Simulation summary

DFT (PBEsol) run on ordered W0.2Mo0.8S0.8Se1.2, Sb substitutional on Se (SbSe) (site 1 of 6) in a sheet, 1 in 12 (remark: doubtful) finished: workfunction = 5.51 eV
mBEEF run on Cs4RbCuSb2 [R-3m], (10-10)-oriented surface, 9.1 Å film finished: workfunction = 1.67 eV
DFT (PBEsol) run on Ir2Co3 [I4/mmm], (110)-oriented surface, 7.5 Å film finished: workfunction = 5.24 eV
r2SCAN+rVV10 run on ordered TiS0.5Te1.5 [Pm], nanosheet, 1 layer (remark: doubtful) finished: workfunction = 5.04 eV
DFT (r2SCAN) run on SrCu2Si2 [I4/mmm], (100)-oriented surface, 4.1 Å film finished: workfunction = 3.38 eV
DFT (r2SCAN) run on InAlSe3, As substitutional on Se (AsSe) (next to 3 Al) in a sheet, 2.78% As (remark: doubtful) finished: workfunction = 6.57 eV
DFT (PBEsol) run on Pd6Au5Al [Immm], (001)-oriented surface, 6.2 Å film finished: workfunction = 5.30 eV
hybrid DFT (HSE06) run on Ca2AlF8 [C2/m], (100) surface, 13.1 Å film finished: workfunction = 8.59 eV
DFT (r2SCAN) run on elemental iron [R-3m], (0001)-oriented surface, 3.9 Å film finished: workfunction = 5.10 eV; vs experiment: Fe (bcc, Im-3m): work function 4.7 eV (photoelectric)
DFT (PBEsol) run on Pt3In [P63/mmc], (0001) surface, 6.9 Å film finished: workfunction = 5.19 eV
DFT (r2SCAN) run on La2Rh, thin (11-20)-oriented layer, about 8 Å thick, with Y for the outermost La finished: workfunction = 3.25 eV
r2SCAN+SOC run on Ag2Sn [I4/mmm], (100)-oriented surface, 9.1 Å film finished: workfunction = 4.14 eV